crystal & space group & system & method & remark & result \\
\hline
Pd2 Sc1 Te3 & P$\bar{3}$m1 & - & PBEsol & - & crystallographic density D$_x$ 7.663 g/cm³; ⟨d$_{NN}$⟩ 2.696 Å; unit-cell edge length a 8.570 Å; unit-cell parameter c 4.365 Å; average distance from the Sc site to its 3 nearest neighbors 2.841 Å \\
BeMnTe2 & I-42d & - & HSE06 & not the ground state & crystallographic density D$_x$ 4.892 g/cm³; ⟨d$_{NN}$⟩ 2.535 Å; unit-cell edge length a 6.092 Å; unit-cell parameter c 11.68 Å; average distance from the Mn site to its 4 nearest neighbors 2.760 Å \\
ordered In$_{0.8}$Ga$_{0.2}$As$_{0.8}$P$_{0.2}$ & R3m & - & r2SCAN & - & crystallographic density D$_x$ 5.320 g/cm³; ⟨d$_{NN}$⟩ 2.569 Å; unit-cell edge length a 4.231 Å; unit-cell parameter c 51.93 Å; average distance from the P site to its 4 nearest neighbors 2.539 Å \\
Hf2 Pt1 Si2 & C2/m & - & r2SCAN & - & crystallographic density D$_x$ 12.16 g/cm³; ⟨d$_{NN}$⟩ 2.523 Å; unit-cell edge length a 10.10 Å; unit-cell parameter b 3.937 Å; unit-cell parameter c 9.451 Å; conventional unit cell angle β 117.8 deg \\
Ga1 Pt2 Zr1 & P4$_2$/mmc & - & r2SCAN & - & crystallographic density D$_x$ 13.72 g/cm³; ⟨d$_{NN}$⟩ 2.726 Å; unit-cell edge length a 6.843 Å; unit-cell parameter c 5.698 Å; d$_{avg}$ (Ga site to first-shell neighbours) 2.874 Å \\
Ni2 Y3 Zn3 & P$\bar{6}$2m & - & r2SCAN & - & crystallographic density D$_x$ 6.187 g/cm³; ⟨d$_{NN}$⟩ 2.757 Å; unit-cell edge length a 6.964 Å; unit-cell parameter c 3.708 Å; average distance from the Zn site to its 10 nearest neighbors 2.968 Å \\
Co7 Ru1 & Pmmm & - & r2SCAN & - & crystallographic density D$_x$ 9.400 g/cm³; ⟨d$_{NN}$⟩ 2.483 Å; unit-cell edge length a 2.526 Å; unit-cell parameter b 5.070 Å; unit-cell parameter c 7.085 Å; average distance from the Ru site to its 12 nearest neighbors 2.558 Å \\
LiCa2RuO6 & I4/m & - & r2SCAN & - & crystallographic density D$_x$ 4.296 g/cm³; ⟨d$_{NN}$⟩ 1.991 Å; unit-cell edge length a 5.275 Å; unit-cell parameter c 7.895 Å; average distance from the Ca site to its 12 nearest neighbors 2.707 Å \\
Ag8 Ta1 Zr1 & C2/m & - & PBEsol & - & crystallographic density D$_x$ 11.03 g/cm³; ⟨d$_{NN}$⟩ 2.832 Å; unit-cell edge length a 5.071 Å; unit-cell parameter b 14.33 Å; unit-cell parameter c 5.067 Å; conventional unit cell angle β 111.9 deg \\
C$_{28}$H$_{32}$CdO$_9$ & C2 & at 3 GPa & r2SCAN+D3(BJ) & - & crystallographic density D$_x$ 1.883 g/cm³; ⟨d$_{NN}$⟩ 1.144 Å; shortest Cd–neighbor distance in the first coordination shell 2.246 Å; relative volume change -13.19 % \\
Al15 Hf5 La3 O37 & Cc & - & HSE06 & - & crystallographic density D$_x$ 5.787 g/cm³; ⟨d$_{NN}$⟩ 1.858 Å; unit-cell edge length a 23.04 Å; unit-cell parameter b 11.59 Å; unit-cell parameter c 9.989 Å; conventional unit cell angle β 97.23 deg \\
Fe1 Ni6 Sn1 & P4/mmm & - & r2SCAN & - & crystallographic density D$_x$ 9.310 g/cm³; ⟨d$_{NN}$⟩ 2.500 Å; unit-cell edge length a 3.620 Å; unit-cell parameter c 14.34 Å; average distance from the Fe site to its 12 nearest neighbors 2.501 Å \\
Rb2Sc2Bi2S & I4/mmm & - & r2SCAN+rVV10 & - & crystallographic density D$_x$ 5.174 g/cm³; ⟨d$_{NN}$⟩ 2.924 Å; unit-cell edge length a 4.960 Å; unit-cell parameter c 18.55 Å; average distance from the Rb site to its 5 nearest neighbors 3.679 Å \\
Al1 Mn1 Nb1 & P6$_3$/mmc & - & PBEsol & - & crystallographic density D$_x$ 6.606 g/cm³; ⟨d$_{NN}$⟩ 2.567 Å; unit-cell edge length a 4.392 Å; unit-cell parameter c 5.262 Å; average distance from the Al site to its 11 nearest neighbors 2.728 Å \\
C$_6$H$_{12}$N$_2$S$_4$ & P$\bar{1}$ & - & HSE06+D3 & - & crystallographic density D$_x$ 1.525 g/cm³; ⟨d$_{NN}$⟩ 1.202 Å; unit-cell edge length a 5.693 Å; unit-cell parameter b 6.728 Å; unit-cell parameter c 7.563 Å; d$_{avg}$ (S site to first-shell neighbours) 1.680 Å \\
HfWCSi & R3m & - & r2SCAN & - & crystallographic density D$_x$ 11.74 g/cm³; ⟨d$_{NN}$⟩ 2.290 Å; unit-cell edge length a 3.244 Å; unit-cell parameter c 18.74 Å; average distance from the W site to its 3 nearest neighbors 2.161 Å \\